Calculated properties

compound	case	theory	remark	result
(101) surface of α-cristobalite SiO2 with a single-silanol density of 4.9 nm⁻²	etch step (*O)3SiF + HF(g) + MeOH(g) → (*O)2SiF2 + *OH + CH3OH(g) (HF breaking the Si-O back bond, with MeOH as the proton's relay), computational cell spanning 1.63 nm² in the surface plane	transition-state theory on RPBE//r2SCAN+rVV10	r2SCAN+rVV10 missed its lab check on barriers; the products lie above the transition state	log₁₀[k(25 °C)/s⁻¹] for reaction from the adsorbed complex -22.5; log₁₀[k(250 °C)/s⁻¹] for reaction from the adsorbed complex -7.8; log₁₀[k(600 °C)/s⁻¹] for reaction from the adsorbed complex 0.1
monoclinic HfO2	N_O center, charge 0, spin 1/2, on the O site with 3 Hf at a mean 2.08 Å, about C1 symmetry, nucleus: O with 4 Hf at 2.14 to 2.26 Å, 2.95 Å from the atom with the most spin	r2SCAN on HSE06 geometries	this charge is never the stable one	¹⁷O NQCC -0.70 MHz; spin-up minus spin-down electron count in the atom's Voronoi cell 0.017 electrons
reaction Ru(Me-amd)* → Ru* + Me-amd* on Ru(0001)	Me-amd: N,N'-dimethylacetamidinate	RPBE//rev-vdW-DF2	-	activation energy (Ea) relative to the adsorbed reactant state 0.22 eV
amorphous InGaZnO_x (In/Ga/Zn molar ratio 3/1/1)	Ga atom (bonded to 4 O; 3.50 Å from the defect) at an O vacancy holding one H (charge +1; as H on metal; the missing O was bonded to 3 In and 1 Ga; nearest metals Ga at 2.0 Å, In at 2.3 Å, In at 2.4 Å, In at 2.5 Å and In at 2.9 Å)	HSE06 on r2SCAN geometries	such values missed their lab check; a learned potential made the glass	NQCC C_Q for Ga-71 34.3 MHz
α-Al2O3	RTA, 300 K	PBEsol (partly with r2SCAN force constants) + Boltzmann transport (3- and 4-phonon and isotope scattering)	-	phonon frequency f_10 at 10% of the accumulated κph 1.6 THz; phonon frequency f_50 at 50% of the accumulated κph 5.0 THz; phonon frequency f_90 at 90% of the accumulated κph 13 THz
MoH(CO)⁺ + CO + 2e⁻ channel in electron ionization of gas-phase MoH(CO)2	-	CCSD(T)//ωB97X-D3(BJ)	not checked against measurements; some of this molecule's thresholds have a large triples correction	0 K thermochemical limit for the reaction 8.76 eV
amorphous InGaZnO_x (In/Ga/Zn molar ratio 1/2/1)	O atom (bonded to 1 In and 2 Ga; 3.53 Å from the defect) at an O vacancy (charge 0; the missing O was bonded to 1 Ga and 3 Zn; nearest metals Zn at 1.5 Å, Zn at 1.6 Å, Zn at 1.6 Å, Ga at 2.7 Å and In at 3.5 Å)	DFT (r2SCAN)	not checked against measurements; a learned potential made the glass; with the core hole its sign may differ	initial-state O 1s core-level binding energy shift relative to the O average in the defect-free film -0.83 eV; defect-induced initial-state shift in the O 1s binding energy of the same atom 0.01 eV
gas-phase dissociation ZnMe2(NH3) → ZnMe(NH3) + CH3	-	ωB97M-V//ωB97X-D3(BJ)	not checked against measurements	BDE at 0 K 3.21 eV